According to GGA-PBEsol, trigonal AlYSc$_{2}$N$_{4}$ (P3m1) has a calculated lowest direct bandgap of 1.688 eV.
At the GGA-PBEsol level, tetragonal Al$_{5}$Ru$_{3}$ (I4mm) (remark: without LO-TO splitting) shows a highest Γ-point phonon frequency of 401 cm^-1.
According to r2SCAN+SOC, tetragonal Cu$_{2}$RhHf$_{3}$ (P4/mmm) has a formation energy per atom of -0.4 eV/atom.
At the PET-OMAD-S (machine-learned potential) level, trigonal Ga$_{2}$Cu$_{2}$ScMg (P$\bar{3}$m1) shows a second-order elastic constant C$_{44}$ of 36.29 GPa, a ν$_{H}$ of 0.251, a longitudinal wave velocity of the polycrystalline aggregate of 4.953 km/s, a polycrystalline shear wave velocity of 2.854 km/s and a Θ$_{D}$ (elastic) of 376.9 K.
At the SevenNet-0 (machine-learned potential) level, rhombohedral MgCN$_{2}$ (R$\bar{3}$m) (biaxially strained by +1% in the (11$\bar{2}$0) plane) shows a strain energy of 1.702 meV/atom and an average in-plane stress (σ$_{xx}$ + σ$_{yy}$)/2 (tensile > 0) of 2.417 GPa.
At the r²SCAN level, tetragonal Zn$_{4}$SeS$_{2}$Te (I$\bar{4}$) shows an ε(0) of 10.
At the optB88-vdW level, orthorhombic Hf$_{4}$N$_{4}$At$_{3}$Br (Fmm2) (remark: doubtful) shows a directional harmonic mean hole mass ⟨1/m$_{h}$*⟩⁻¹ of 0.573 mₑ.
At the HSE06 level, orthorhombic TaIn$_{2}$AsO$_{8}$ (Cmmm) shows a bulk modulus K of 201 GPa.
At the LDA level, monoclinic NbInO$_{4}$ (P2/c) shows a formation energy per atom of -2.6 eV/atom.
At the LDA level, Li2TlBiO4 (I-42m) shows a CBM effective mass of 0.84 mₑ.
According to HISS, orthorhombic SnTaV$_{2}$ (Cmcm) has a density of states N(E) averaged over approximately E$_{F}$ ± 0.2 eV of 0.487 states/eV per atom.
At the HSE06 level, rhombohedral Ga$_{3}$In$_{2}$AsP$_{4}$ (R3m) shows a calculated energy band gap of 1.1 eV.